DFT results

gas-phase dissociative ionization e⁻ + InF3(SMe2) → InF2(SMe2) + F⁺ + 2 e⁻ by r2SCAN-D4//ωB97X-D3(BJ) (remark: not checked against measurements) -> thermodynamic threshold (T = 0 K) 22.15 eV
Cl substituting for Ni at the Σ5 (210)[001] symmetric tilt grain boundary in CsCl-type NiAl, 2.73 solute atoms per nm² by r2SCAN + Landauer transport (remark: this method missed its lab check on pure metals' clean boundaries; the solute changed the boundary's structure; may not be converged) -> additional specific resistance due to the solute 0.458 fΩ m², specific resistance 1.28 fΩ m², electron reflection coefficient R (mean) 56.5 %, area-normalised Landauer conductance, G/A 0.4428 ×10¹⁵ S/m²
elementary step CNC(CH2)NC* → CH2CNC* + CN* on Ru(0001) at an N precoverage of 3.9 nm⁻², 1.02 nm² cell by harmonic transition-state theory on rev-vdW-DF2 (remark: this method missed its lab check on clean surfaces' barriers; the layer rearranges into a higher form than its reference, and a lower one may exist; the search may have missed a lower arrangement of the layer) -> base-10 logarithm of the forward reaction rate constant in s⁻¹ at 200 °C 2.6, base-10 logarithm of the forward reaction rate constant in s⁻¹ at 300 °C 4.5, base-10 logarithm of the forward reaction rate constant in s⁻¹ at 400 °C 5.9, log10(k_rev/s⁻¹) at 300 °C, per site at unit coverages 4.9
substitutional Hf on one Si site 1.5 Å below the Si-terminated CoSi2(111) surface by r2SCAN+rVV10 on rescaled rev-vdW-DF2 geometries (remark: the same calculation in rev-vdW-DF2 missed its lab check on pure metals; the thin clean slab is slightly more stable with its upper planes slid) -> substitution energy E_sub (Hf on the Si site, elemental solid reference states) 0.47 eV, ΔE_seg (this site minus the equivalent site at 6.1 Å depth) -0.12 eV
In-Ga-Zn oxide (amorphous, 2:1:1 metal atomic ratio), O atom (bonded to 2 In and 1 Zn; to 2 In and 2 Zn without the defect; 1.66 Å from the defect) at interstitial H (charge +1; as a hydroxyl; nearest metals Zn at 2.3 Å, Ga at 2.4 Å, Zn at 2.9 Å, Zn at 3.0 Å and In at 3.0 Å) by HSE06 on r2SCAN geometries (remark: such values missed their lab check; a learned potential made the glass; the structure isn't a minimum in HSE06) -> ¹⁷O quadrupole coupling constant (C_Q) -3.21 MHz
the gas-phase reaction Hf(CH3)2Cp2 → Hf(cyclo[CCHCHCHCH])(CH3)Cp + CH4 by ωB97M-V//PBE0-D3(BJ) (remark: this method missed its lab check on main-group barriers) -> ΔH‡(298 K), single step 242.2 kJ mol⁻¹
clean Ge(100)-p(2×2) with buckled dimers, reaction SnCl4 → SnCl3* + Cl*, 1.28 nm² cell, gas at 10 Pa by transition-state theory on optB88-vdW//r2SCAN+rVV10 (remark: r2SCAN+rVV10 missed its lab check on sticking probabilities; a lower path may exist; an upper limit; no saddle was found; with estimated vibrations) -> log10 of the net turnover frequency in s⁻¹ at 150 °C, neglecting competing reactions 4.2, log10 of the net turnover frequency in s⁻¹ at 250 °C, neglecting competing reactions 4.2, log10 of the net turnover frequency in s⁻¹ at 350 °C, neglecting competing reactions 4.1, log10 of the net turnover frequency in s⁻¹ at 450 °C, neglecting competing reactions 4.1
SiO2 layer on the (110) surface of silicon, O atom (bonded to 2 Si at 1.59 to 1.72 Å with an angle of 131°; 2.3 Å from the defect's centre; 1.2 Å into the amorphous SiO2 from the interface) at interstitial H (charge -1; 0.1 Å into the Si from the interface) in a stack by HSE06 (remark: one small model of the interface) -> ground-state intrinsic atomic orbital (IAO) charge on the oxygen atom -0.94 e